According to DFT-r2SCAN, Ba2LaPtO6 in Fm-3m has a site moments (Pt) of 0.36 μB and a site moments (O) of 0.08 μB.
According to DFT-r2SCAN, V$_2$RuRh in C2/m has an electrons per atom (filled shells, V 3d) of 3.8, a band centre from the Fermi level (filled shells, V 3d) of -2.25 eV, an electrons per atom (filled shells, Ru 4d) of 7.3, a band centre from the Fermi level (filled shells, Ru 4d) of -2.88 eV, an electrons per atom (filled shells, Rh 4d) of 8.2 and a band centre from the Fermi level (filled shells, Rh 4d) of -3.38 eV.
At the DFT-r2SCAN level, U$_2$Ni$_3$CuSi$_4$ in P$\bar{4}$m2 shows a states at the Fermi level of 0.59 per eV per atom.
At the DFT-r2SCAN level, IrPdZnIn in Pmmm shows a resistivity times mean free path along worst axis of 21.3 ×10⁻¹⁶ Ω m².
At the DFT-r2SCAN level, Fe8Co2Ga in C2/m shows a mean Bader charge (Fe) of 0.06 e, a mean Bader charge (Co) of -0.18 e and a mean Bader charge (Ga) of -0.14 e.
According to r2SCAN+U, BiCo(PO$_4$)$_2$ in P$\bar{3}$m1 has a mean Bader charge (Bi) of 2.15 e, a mean Bader charge (Co) of 1.90 e, a mean Bader charge (P) of 3.89 e and a mean Bader charge (O) of -1.48 e.
At the DFT-HSE06 level, RbLuBeSe$_3$ in Cmcm shows a theoretical least direct gap of 3.07 eV and a theoretical band gap with spin-orbit coupling of 2.88 eV.
At the r2SCAN+U+rVV10 level, FrW$_3$Cl$_9$ in P$\bar{3}$ shows a theoretical band gap of 2.1 eV.